Within r2SCAN+D3(BJ), an atomically thin sheet of monoclinic zirconium tin sulfide (ZrSn3S8) [C2/m, no. 12] (1 layer) is found to have a cleavage energy Ecl of 0.29 J m-2.
A neutral Si monovacancy (V_Si) in orthorhombic SiO2 [Ima2, no. 46] (36-atom cell, Si-rich) was studied in DFT (PBE) (remark: doubtful), where its formation energy equals 15.87 eV.
Within DFT (PBE), the (110) surface plane of cubic iron silicide (Fe3Si) [Fm-3m, no. 225] (7.8 Å film) (remark: doubtful: it includes the strain energy of another functional's geometry) is found to have an E_surf of 2.23 J m-2.
A neutral Te-on-Bi antisite defect (Te_Bi) (site 2 of 3) in a sheet of Bi3SbSe2Te4 (20-atom cell, from the pure elements) was studied in PBE+D3(BJ) (remark: doubtful: it includes the strain energy of another functional's geometry), where its formation energy equals 1.56 eV.